{"compound": "MnIr3", "space_group": "P-6m2", "system": "substitutional molybdenum impurity at the manganese site, 1 in 9", "method": "SevenNet-0 (machine-learned potential)", "substitution energy [eV]": 0.3}
{"compound": "Sc7In", "space_group": "Fm-3m", "method": "HSE06 hybrid DFT", "remark": "doubtful: the average over energy may be far from the value at the Fermi level itself, and can even change the other way", "mean density of states in a window of roughly ±0.4 eV centred on E_F [states/eV per atom]": 0.953}
{"compound": "γ-gallium selenide", "space_group": "R3m", "system": "substitutional chromium impurity at the selenium site (site 1 of 2), 1 in 14", "method": "r2SCAN+rVV10", "total spin magnetic moment of the cell [μB]": 4, "largest single-site spin moment (m_max) [μB]": 3.946}
{"compound": "ordered GaSe0.5S0.5", "system": "freestanding sheet", "method": "PBEsol+D3", "electron affinity [eV]": 4.0}